DFT results

When the band of the umbrella of CH3 bonded to Si (9 modes per cell) on amorphous SiO2 with 2.1 OSiMe3 and 2.1 OH per nm² (1.5 nm² cell) is calculated with r2SCAN+rVV10 (remark: such values missed their lab check in r2SCAN+rVV10; one small patch, and a learned potential made the glass), the mean harmonic wavenumber weighted by IR intensity is 1269 cm-1 and the ν̃_harm with H replaced by ²H is 1009 cm-1.

When Sb on Si's site next to interstitial C in diamond cubic Si (Fd-3m) (charge -1, Cs symmetry, local vibrational mode: the 3rd highest of 3, mostly of atoms other than the defect's C) is calculated with RPBE at r2SCAN's lattice, the vibrational wavenumber in the harmonic approximation using a cell with 64 sites and a single k point is 531 cm-1.

We ran PBEsol on the band of the bend of OH bonded to Hf (mixed with the bend of OH bonded to two Al; one mode per cell) at the reacting site after the step O-HfCl3* + H2O → O-HfCl2(OH)* + HCl (earlier: HfCl4 binds at O-H and loses Cl as HCl) on hydroxylated α-Al2O3(0001) slab bearing 15.3 bridging OH per square nanometer of surface (computational cell 1.4 nm² in area) (remark: such values missed their lab check in r2SCAN+rVV10; the product may have lower forms; less sure, as it couples to atoms that were held) and found that its harmonic frequency is 486 cm-1.

We ran PBEsol at r2SCAN's lattice on the S_C–N_C complex in 4H-carborundum (4H polytype, charge +1, Cs symmetry, local vibrational mode: the 2nd highest of 2, in a phonon gap) (remark: its lab check passed, but had no case like this) and found that its vibrational wavenumber in the harmonic approximation using a cell with 96 sites and a single k point is 633 cm-1.

When C on N's site next to C on Si's site in beta-Si3N4 (P63/m) (charge +1, C1 symmetry, local vibrational mode: the 4th highest of 4, in a phonon gap) is calculated with r²SCAN (remark: its lab check passed, but had no case like this; the structure may be metastable in r2SCAN; may lie within the host's longitudinal optical band), the harmonic vibrational frequency is 760 cm-1.

When interstitial H next to interstitial H in monoclinic HfO2 (P21/c) (charge 0, C1 symmetry, local vibrational mode: the 2nd highest of 4, a rattling of H2 mixed with its rotation, which is far from harmonic) is calculated with RPBE at r2SCAN's lattice, the harmonic vibrational frequency is 1224 cm-1.

We ran PBEsol at r2SCAN's lattice on Fe on Ga's site next to interstitial H in β-Ga2O3 (C2/m) (charge +1, at a 6-fold site of Ga, Cs symmetry, local vibrational mode: the 2nd highest of 3, a bend or wag of H across its bond to O) and found that its harmonic vibrational frequency is 1404 cm-1.

When the H_i–Si_In complex in bixbyite indium sesquioxide (No. 206) (charge +2, C1 symmetry, local vibrational mode: the 3rd highest of 7, a bend or wag of H across its bond to O) is calculated with HSE06 at r2SCAN's lattice, the harmonic vibrational frequency is 966 cm-1.